{"compound": "β-Ga2O3", "space_group": "C2/m", "system": "F on O's site next to a vacancy of Ga, charge -1, spin 1/2, on the Ga site with 4 O at a mean 1.84 Å and the O site with 3 Ga at a mean 1.91 Å, about Cs symmetry, nucleus: Ga with 4 O at 1.83 to 1.87 Å, 3.23 Å from the atom with the most spin, mean of 2 alike", "method": "HSE", "remark": "the isotropic part lacks core polarization", "A_iso(⁶⁹Ga) [MHz]": -2.98, "⁶⁹Ga anisotropic hyperfine parameter b (A∥ = a + 2b) [MHz]": 0.42}
{"compound": "wurtzite GaN", "space_group": "P63mc", "system": "interstitial Fe, charge +1, spin 3/2, about C3v symmetry, nucleus: Ga with 4 N at 1.94 to 1.95 Å, 4.04 Å from the atom with the most spin, mean of 3 alike", "method": "DD-PBE0 on HSE06 geometries", "remark": "the isotropic part lacks core polarization", "A_iso(⁶⁹Ga) [MHz]": 32.3, "⁶⁹Ga anisotropic hyperfine parameter b (A∥ = a + 2b) [MHz]": 1.57}
{"compound": "InGaZnO₄", "space_group": "No. 10", "system": "Ga–Zn complex (Ga_Zn–Zn_Ga), Ga and Zn ordered in rows, charge +1, spin 1/2, about C1 symmetry, nucleus: Ga with 5 O at 1.88 to 2.01 Å, 1.95 Å from the atom with the most spin", "method": "DD-PBE0 on HSE06 geometries", "remark": "the isotropic part lacks core polarization", "A_iso(⁶⁹Ga) [MHz]": -68.6, "⁶⁹Ga anisotropic hyperfine parameter b (A∥ = a + 2b) [MHz]": -1.16}
{"compound": "3C-GaP", "system": "P monovacancy (V_P), charge 0, spin 1/2, about Cs symmetry, nucleus: Ga with 4 P at 2.36 to 2.37 Å, 3.92 Å from the atom with the most spin, mean of 2 alike", "method": "PBEsol on HSE06 geometries", "remark": "this charge is never the stable one; the isotropic part lacks core polarization", "A_iso(⁶⁹Ga) [MHz]": 63.6, "⁶⁹Ga anisotropic hyperfine parameter b (A∥ = a + 2b) [MHz]": 3.39}
{"compound": "ZB GaAs", "system": "Ga on the As site (Ga_As), charge +1, spin 3/2, about Td symmetry, nucleus: Ga with 4 Ga at 2.56 to 2.59 Å, part of the defect and with the most spin", "method": "DD-PBE0 on HSE06 geometries", "remark": "the ground state is unsure; the isotropic part lacks core polarization", "A_iso(⁶⁹Ga) [MHz]": -79.8, "⁶⁹Ga anisotropic hyperfine parameter b (A∥ = a + 2b) [MHz]": 0.00}
{"compound": "low quartz (SiO₂)", "system": "B–Ga complex (B_Si–Ga_Si), charge -1, spin 1/2, about C1 symmetry, nucleus: Ga with 4 O at 1.78 to 1.91 Å, part of the defect, 1.91 Å from the atom with the most spin", "method": "PBEsol on HSE06 geometries", "remark": "the isotropic part lacks core polarization", "A_iso(⁶⁹Ga) [MHz]": -73.8, "⁶⁹Ga anisotropic hyperfine parameter b (A∥ = a + 2b) [MHz]": 1.80}
{"compound": "diamond cubic Si", "system": "Ga–In complex (Ga_Si–In_Si), charge -1, spin 1/2, about C3v symmetry, nucleus: Ga with 3 Si at 2.36 to 2.37 Å and 1 In at 2.68 Å, part of the defect and with the most spin", "method": "PBEsol on HSE06 geometries", "remark": "the isotropic part lacks core polarization", "A_iso(⁶⁹Ga) [MHz]": 30.7, "⁶⁹Ga anisotropic hyperfine parameter b (A∥ = a + 2b) [MHz]": 68.1}